Computed values

formula; symmetry; theory; result
U3Fe2Cs2O13; R-3m; r²SCAN+U; density 5.95 g/cm3
KBO4H4; I4cm; r²SCAN+rVV10; atomic volume 9 Å³ per atom